Simulation summary

compound; case; functional; remark; result
F-terminated amorphous HfO₂ (6.7 F nm⁻²); "reaction MoCl5 → MoCl4* + Cl* at a full inhibitor layer of butanethiol (bound by BuSH + F* → C4H9S* + HF; 4.2 per nm²), less one molecule per cell,, in-plane cell area 1.19 nm², pressure of the gas 10 Pa"; transition-state theory on r2SCAN+rVV10; "not checked against measurements; in the adsorbed product the ligand only bridges to the surface; one patch of a glass that a learned potential made; the product can fall back, so it assumes a further step that takes 1 s; the slab has a lower form; with estimated vibrations"; "log10 of the site-normalized net reaction rate in s⁻¹ at 250 °C, with competing channels neglected -10.8; log10 of the site-normalized net reaction rate in s⁻¹ at 400 °C, with competing channels neglected -11.4; log10 of the site-normalized net reaction rate in s⁻¹ at 550 °C, with competing channels neglected -11.8"
amorphous SiO₂ surface with an OH density of 4.1 nm⁻²; "reaction AlHMe2 → AlC2H6* + H* (AlHMe2 = hydridodimethylaluminium) at a full inhibitor layer of (dimethylamino)trimethylsilane (bound by SiMe3(NMe2) + H* → SiC3H9* + C2H7N; 2.8 per nm²), less one molecule per cell,, in-plane cell area 1.45 nm², pressure of the gas 10 Pa"; transition-state theory on ωB97M-V//r2SCAN+rVV10; "not checked against measurements; one patch of a glass that a learned potential made; the product can fall back, so it assumes a further step that takes 1 s; the slab has a lower form; with estimated vibrations"; "log10 of the site-normalized net reaction rate in s⁻¹ at 150 °C, with competing channels neglected -0.4; log10 of the site-normalized net reaction rate in s⁻¹ at 250 °C, with competing channels neglected -1.6; log10 of the site-normalized net reaction rate in s⁻¹ at 350 °C, with competing channels neglected -3.7"
bare W(110); "reaction [C4H9S]* + Ta(NtBu)(NMe2)3 → NMe2* + [C4H9S]Ta(NtBu)(NMe2)2 (Ta(NtBu)(NMe2)3 = (tert-butylimido)tris(dimethylamido)tantalum) at a full inhibitor layer of butanethiol (bound by BuSH → C4H9S* + ½ H2; 6.1 per nm²), 1.48 nm² cell, gas at 10 Pa"; transition-state theory on r2SCAN+rVV10; "not checked against measurements; an inhibitor lifts off the surface, over an unknown barrier; from a constrained structure, not a true saddle; the final products' energy is unknown; with estimated vibrations"; "log10 of the site-normalized net reaction rate in s⁻¹ at 150 °C, with competing channels neglected -112.9; log10 of the site-normalized net reaction rate in s⁻¹ at 250 °C, with competing channels neglected -92.7; log10 of the site-normalized net reaction rate in s⁻¹ at 350 °C, with competing channels neglected -78.9"
clean copper (111) surface; reaction Al(iBu)3 → Al(iBu)2* + iBu* (Al(iBu)3 = triisobutylaluminium), in-plane cell area 1.48 nm², pressure of the gas 10 Pa; transition-state theory on rev-vdW-DF2//r2SCAN+rVV10; "this method missed its lab check on sticking probabilities; the product can fall back, so it assumes a further step that takes 1 s"; "log10 of the site-normalized net reaction rate in s⁻¹ at 150 °C, with competing channels neglected 0.5; log10 of the site-normalized net reaction rate in s⁻¹ at 250 °C, with competing channels neglected -0.6; log10 of the site-normalized net reaction rate in s⁻¹ at 350 °C, with competing channels neglected -2.7; log10 of the site-normalized net reaction rate in s⁻¹ at 450 °C, with competing channels neglected -4.2"